Task: estimate the r2SCAN+rVV10 result for ZnAl₂O₄(110) covered by Ag(110) (remark: this method failed a lab check: work of separation).
Answer: interface separation energy 0.935 J/m2